Calculated properties

At the r2SCAN meta-GGA level, Ru replacing Cu at the (112)[1-10] STGB in θ-CuAl2 (0.83 nm² per solute atom) (remark: not checked against measurements) shows a segregation energy from a substitutional site in bulk CuAl2 (negative if bound) (most stable site) of -0.90 eV.
At the DFT (PBEsol) level, the band of the antisymmetric deformation of CH3 bonded to Si (4 modes per cell) at the reacting site after the step O-H* + SiMe3(OMe) → O-SiMe2(OMe)* + CH4 on a-SiO2 (4.1 OH/nm²) (1.5 nm² supercell) (remark: not checked against measurements; one small patch, and a learned potential made the glass; the product may have lower forms) shows an infrared intensity (per cell, field normal to the surface) of 7.0 km/mol.
According to HSE06 hybrid DFT, Ga on Si's site next to O on C's site in 4H-SiC (space group P63mc) (in its lowest form at each charge) (remark: not checked against measurements) has a change in formation energy at a hydrostatic volume change of -1.5% (charge +1, Fermi level at the valence band top) of 51 meV, a change in formation energy at a hydrostatic volume change of +1.5% (charge +1, Fermi level at the valence band top) of -52 meV, a change in formation energy at -2% biaxial strain in the (001) plane (charge +1, Fermi level at the valence band top) of 179 meV, a change in formation energy at +2% biaxial strain in the (001) plane (charge +1, Fermi level at the valence band top) of -28 meV, a change in formation energy at -1% strain under uniaxial stress along [100] in the most favourable orientation (charge +1, Fermi level at the valence band top) of 86 meV and a change in formation energy at +1% strain under uniaxial stress along [100] in the most favourable orientation (charge +1, Fermi level at the valence band top) of 12 meV.
According to r2SCAN meta-GGA, an O atom (bonded to 1 In and 2 Ga; 3.19 Å from the defect) at an O vacancy (charge 0; the missing O was bonded to 1 In and 2 Ga; nearest metals Ga at 1.6 Å, Ga at 2.1 Å, In at 2.2 Å, Ga at 3.0 Å and Ga at 3.3 Å) in non-crystalline In-Ga oxide of metal composition In:Ga = 1:5 (remark: not checked against measurements; a learned potential made the glass; with the core hole its sign may differ) has an initial-state O 1s binding-energy shift (relative to its element's mean in the defect-free film) of -0.50 eV and an initial-state O 1s binding-energy shift (relative to the same atom without the defect) of -0.32 eV.
At the r2SCAN+rVV10 level, anatase TiO2 with 1 Pb for Ti and 2 interstitial H in 16 formula units (lowest arrangement found, stress-free, space group C2) (remark: not checked against measurements) shows a share of O in the valence band edge of 0.65, a share of Pb in the valence band edge of 0.27, a share of Ti in the valence band edge of 0.08 and a share of Ti in the conduction band edge of 0.96.
At the HSE06 hybrid DFT level, 1T-PtSe2 (monolayer, free-standing), defect: Sn adatom (remark: a charge is only barely stable; such values missed their lab check) shows a transition level above valence band (+2/+1) of 0.08 eV, a transition level below conduction band (+2/+1) of 1.90 eV, a transition level relative to the vacuum level (+2/+1) of -6.05 eV, a transition level above valence band (0/-1) of 1.93 eV, a transition level below conduction band (0/-1) of 0.04 eV and a transition level relative to the vacuum level (0/-1) of -4.20 eV.
According to HSE06 hybrid DFT, a Ga dopant on a Mg site paired with a Mg-site vacancy in magnesium oxide (MgO) (space group Fm-3m) (charge 0, spin 1/2, about Cs symmetry, nucleus: Mg with 6 O at 2.01 to 2.23 Å, 2.23 Å from the atom with the most spin) (remark: HSE06, which gave the structure, may spread the hole too far; the isotropic part lacks core polarization) has an isotropic ²⁵Mg hyperfine coupling a of 5.53 MHz and an axial ²⁵Mg hyperfine coupling b (A∥ = a + 2b) of -0.83 MHz.
At the HSE06-D3(BJ)//r2SCAN+rVV10 level, a neutral Ga atom on Ge's site in Cl-covered Ge(110) (1.36 nm² cell) (remark: r2SCAN+rVV10 missed its lab check; includes the strain of a crowded layer) shows a segregation energy from the sixth atomic layer to the second atomic layer (negative if favourable) of 0.08 eV, a segregation energy from the sixth atomic layer to the third atomic layer (negative if favourable) of 0.03 eV, a segregation energy from the sixth atomic layer to the fourth atomic layer (negative if favourable) of 0.00 eV and a segregation energy from the sixth atomic layer to the top atomic layer, with that site's Cl gone to the gas as ½ Cl2 (negative if favourable) of 1.04 eV.
According to rev-vdW-DF2//r2SCAN+rVV10, the ligand transfer F* + Al(C2H5)3 → C2H5* + AlF(C2H5)2, which hands C2H5 to a top Hf atom (originally bonded to 6 F) on HfF4(100) (1.52 nm² cell) (remark: not checked against measurements) has an adsorption energy before reaction (negative if bound) of -1.34 eV, a reaction energy (from the separated reactants to the separated products) of 0.14 eV, a reaction energy (from the separated reactants to the adsorbed products, before desorption) of -1.54 eV, a desorption energy of the gaseous product of 1.69 eV and a reaction energy (from the separated reactants to the separated products, in the surface's lowest form found) of 0.03 eV.
At the LC-ωPBE-D3(BJ)/SMD//B3LYP-D4 level, the aqueous cleavage of the Si-N bond of SiF3-N(CH3)2 (a cluster model of SiCN) by HF (3 further explicit waters, etchant at 1 mol/L, associative path) (remark: this method missed its lab check) shows a Gibbs energy of the reactant complex relative to the separated reactants (25 °C) of 31.9 kJ/mol, a Gibbs energy of the first transition state relative to the separated reactants (Si-F forms and H transfer, 25 °C) of 51.3 kJ/mol, a Gibbs energy of the first intermediate relative to the separated reactants (adduct, 25 °C) of 15.7 kJ/mol, a Gibbs energy of the second intermediate relative to the separated reactants (adduct, 25 °C) of -61.3 kJ/mol, a Gibbs energy of the third transition state relative to the separated reactants (Si-O forms, 25 °C) of -45.6 kJ/mol and a Gibbs energy of the third intermediate relative to the separated reactants (adduct, 25 °C) of -81.0 kJ/mol.
At the rev-vdW-DF2//r2SCAN+rVV10 level, the etch reaction SnF4(s) + CO(g) → SnF4(CO)(g) of solid SnF4 (space group I4/mmm) (remark: only r2SCAN+rVV10 has a lab check's verdict) shows an overall reaction energy per atom removed of 1.21 eV.
At the RPBE on r2SCAN geometries level, Cr diffusion via vacancies in AlNTi2 (space group P6_3/mmc) (Al-site substitutional–vacancy pair, vacancy also on the Al site) (remark: the same calculation in r2SCAN missed its lab check; diffusion in real samples may be far faster) shows an activation energy of diffusion with equilibrium vacancies (against bulk Al) of 3.76 eV.
According to r2SCAN-D4/SMD//B3LYP-D4, HF-mediated Si–N bond cleavage in the Si(NH2)3-NH2 cluster model of SiN_x in water (no added explicit waters, c(etchant) = 1 mol dm⁻³, alternative associative mechanism, the lowest path found being another) (remark: this method missed its lab check; ωB97M-V's Si-N barriers are far below those from measured etch rates) has a Gibbs energy barrier at 25 °C (largest rise from the reactants or any minimum reached first) of 39.7 kJ/mol.
According to DD-r2SCAN, an Al dopant on a Ti site in rutile titanium dioxide (space group P4_2/mnm) (net magnetization 1 μB (q = 0), 0 μB (q = -1)) (remark: depends on the cell's size; such values missed their lab check) has a vertical emission energy if radiative (electron capture at charge 0) of 1.62 eV.
At the r2SCAN meta-GGA level, a Rh dopant on an Al site in rhombohedral LAO (remark: this charge state isn't settled) shows a distance from the Rh atom to its nearest neighbour, O (charge -1) of 2.02 Å and a displacement of the Rh atom from the lattice site (charge -1) of 0.00 Å.
According to TASK, interstitial O near the interface of amorphous HfO2 on amorphous In2O3 (0.0 Å into the amorphous HfO2 from interface 1, bonded to 1 Hf + 2 O at charge +2, bonded to 2 Hf + 1 In at charge -2) (remark: one site in one model; not converged with the cell's size; the same calculation in HSE06 missed its lab check) has an effective correlation energy U (charge +1) of 0.58 eV, an effective correlation energy U (charge 0) of 0.99 eV and an effective correlation energy U (charge -1) of -0.62 eV.